Q: What does DLPNO-CCSD(T)/CBS//B3LYP-D4 plus ωB97M-V/SMD solvation give for the aqueous cleavage of the Si-Si bond of SiH2(SiH3)-SiH3 (a cluster model of silicon) by F⁻ (4 further explicit waters, etchant at 1 mol/L, associative path) (remark: this method missed its lab check; the change with temperature is unreliable)?
A: The log10 of the Eyring rate constant per bond (s⁻¹) at 80 °C and 1 M etchant is -6.5.

Q: What does ωB97M-V/C-PCM//B3LYP-D4 give for the breaking of the germanium–germanium bond in GeH(GeH3)(OH)-GeH3 (a molecular model of germanium) by the HF2⁻ anion with the NH4⁺ cation in water (3 more waters included explicitly, 1 mol dm⁻³ etchant with its components already associated, proceeds directly with no adduct) (remark: this method missed its lab check; the change with temperature is unreliable; a lower path may exist; ωB97M-V's barriers for Ge and SiGe are far above those from measured etch rates)?
A: The log10 of the reaction rate per bond in 1/s from the Eyring equation at 80 °C with the preassociated etchant complex at 1 M is -9.1.

Task: estimate the PBE0-D3(BJ)/SMD//B3LYP-D4 result for the aqueous cleavage of the Si-O bond of SiF3-OSi(NH2)3 (a cluster model of silicon oxynitride) by water (helped by H3PO4) (3 further explicit waters, etchant at 1 mol/L, associative path) (remark: this method missed its lab check; the change with temperature is unreliable; another of the molecules may react from a side branch more easily).
Answer: log10 of the Eyring rate constant per bond (s⁻¹) at 80 °C and 1 M etchant 6.6 and log10 of the Eyring rate constant per bond (s⁻¹) at 160 °C and 1 M etchant 7.4

Task: estimate the ωB97M-V/C-PCM//B3LYP-D4 result for the acid-hydrolytic rupture of the Si–N linkage of Si(NH2)3-NH2 (a molecular model of silicon nitride) by H3O⁺ in aqueous media (microsolvated with 1 extra H2O, 1 mol·L⁻¹ etchant, associative (via adduct)) (remark: this method missed its lab check; the change with temperature is unreliable; with so few waters the barrier may be far off; ωB97M-V's Si-N barriers are far below those from measured etch rates).
Answer: log10 of the Eyring rate constant per bond (s⁻¹) at 80 °C and 1 M etchant 8.0 and log10 of the Eyring rate constant per bond (s⁻¹) at 160 °C and 1 M etchant 8.6

Q: What does ωB97M-V/C-PCM//B3LYP-D4 give for the aqueous reaction of water with the AlN model cluster AlCl2(H2O)-NHAl(OH)2(H2O) that breaks the Al–N bond (hydrolysis in pure water, 3 additional explicit water molecules) (remark: this method missed its lab check; the change with temperature is unreliable; the metal has fewer neighbors than in many solids, so may react far more easily than its film; the metal may hold too few waters; ωB97M-V's barriers on metals are below measured ones; forms with a further bridge, which can be much lower, were left out)?
A: The log10 of the Eyring rate constant per bond (s⁻¹) in pure water at 80 °C is 2.9 and the log10 of the Eyring rate constant per bond (s⁻¹) in pure water at 160 °C is 4.8.

Task: estimate the r2SCAN-D4/SMD//B3LYP-D4 result for the aqueous reaction of water with the SiGe model cluster Si(GeH3)(OH)2-GeH3 that breaks the Si–Ge bond (no added explicit waters, c(etchant) = 1 mol dm⁻³, adduct-free direct pathway) (remark: this method missed its lab check; the change with temperature is unreliable; ωB97M-V's barriers for Ge and SiGe are far above those from measured etch rates).
Answer: log10 of the Eyring rate constant per bond (s⁻¹) in pure water at 80 °C -6.1 and log10 of the Eyring rate constant per bond (s⁻¹) in pure water at 160 °C -3.4

Task: estimate the r2SCAN-D4/SMD//B3LYP-D4 result for the reaction of water with Si(SiH3)3-Br (a cluster model for silicon previously etched with a halogen) that breaks the Si-Br bond in aqueous solution (neat H₂O, associative path, 2 added explicit H₂O) (remark: this method missed its lab check; the change with temperature is unreliable; rough, as its top isn't a saddle).
Answer: log10 of the Eyring rate constant per bond (s⁻¹) in pure water at 80 °C 7.7 and log10 of the Eyring rate constant per bond (s⁻¹) in pure water at 160 °C 7.4

Q: What does PBE0-D3(BJ)/SMD//B3LYP-D4 give for aqueous etching of the Hf–O linkage of the cluster Hf(OH)3-OY(OH)2(H2O), a model of doped or mixed HfO2, by HCl (with 3 extra waters treated explicitly, 1 mol L⁻¹ preassembled etchant, metal first coordinates the incoming group) (remark: this method missed its lab check; the change with temperature is unreliable; the metal has fewer neighbors than in many solids, so may react far more easily than its film; the metal may hold too few waters; ωB97M-V's barriers on metals are below measured ones; forms with a further bridge, which can be much lower, were left out)?
A: The log10 of the reaction rate per bond in 1/s from the Eyring equation at 80 °C with the preassociated etchant complex at 1 M is 4.6.

Q: What does LC-ωPBE-D3(BJ)/SMD//B3LYP-D4 give for Zr–O bond cleavage in Zr(OH)3-OZr(OH)3 (a cluster model of ZrO2) by HF in aqueous solution (4 added explicit waters, c(etchant) = 1 mol/L, via initial addition of the new group to the metal) (remark: this method missed its lab check; the change with temperature is unreliable; the metal has fewer neighbors than in many solids, so may react far more easily than its film; the metal may hold too few waters; ωB97M-V's barriers on metals are below measured ones; forms with a further bridge, which can be much lower, were left out)?
A: The log10 of the Eyring rate constant per bond (s⁻¹) at 80 °C and 1 M etchant is 5.0.

Q: What does PBE0-D3(BJ)/SMD//B3LYP-D4 give for the aqueous cleavage of the Si-N bond of Si(NH2)F2-N(SiH3)2 (a cluster model of silicon nitride) by the HO2⁻ anion with its O-O bond intact (associative attack at 1 molar etchant, with 3 more water molecules included explicitly) (remark: this method missed its lab check; the change with temperature is unreliable; probably overstates the barrier, as another protonated group would leave first; ωB97M-V's Si-N barriers are far below those from measured etch rates)?
A: The log10 of the Eyring rate constant per bond (s⁻¹) at 80 °C and 1 M etchant is 5.6.

Task: estimate the LC-ωPBE-D3(BJ)/SMD//B3LYP-D4 result for the aqueous cleavage of the Si-Sb bond of SiH2(OH)-SbH2 (a cluster model of antimony-doped silicon) by water (helped by H3PO4) (3 further explicit waters, etchant at 1 mol/L, direct path with no adduct) (remark: this method missed its lab check; the change with temperature is unreliable).
Answer: log10 of the Eyring rate constant per bond (s⁻¹) at 80 °C and 1 M etchant -0.3 and log10 of the Eyring rate constant per bond (s⁻¹) at 160 °C and 1 M etchant 0.2

Q: What does LC-ωPBE-D3(BJ)/SMD//B3LYP-D4 give for Si-H bond oxidation by aqueous HO2⁻ (SiGe cluster model SiH(GeH3)(OH)-H) (1 M etchant, +3 explicit H2O, multi-step oxidation) (remark: this method missed its lab check; the change with temperature is unreliable)?
A: The log10 of the Eyring rate constant per bond (s⁻¹) at 80 °C and 1 M etchant is -0.2.

Q: What does PBE0-D3(BJ)/SMD//B3LYP-D4 give for H3PO4-facilitated water attack on cluster-modeled SiO2 (SiF3-OSiF3) with Si-O bond rupture in an aqueous medium (associative attack at 1 molar etchant, with 3 more water molecules included explicitly) (remark: this method missed its lab check; the change with temperature is unreliable)?
A: The log10 of the Eyring rate constant per bond (s⁻¹) at 80 °C and 1 M etchant is 5.7 and the log10 of the Eyring rate constant per bond (s⁻¹) at 160 °C and 1 M etchant is 5.2.

Q: What does ωB97M-V/C-PCM//B3LYP-D4 give for Si-O hydrolysis aided by H2PO4⁻ (aqueous, SiO2 modeled as the cluster SiF3-OSiH3) (associative attack at 1 molar etchant, with 3 more water molecules included explicitly) (remark: this method missed its lab check; the change with temperature is unreliable; another of the molecules may react from a side branch more easily)?
A: The log10 of the Eyring rate constant per bond (s⁻¹) at 80 °C and 1 M etchant is 5.7.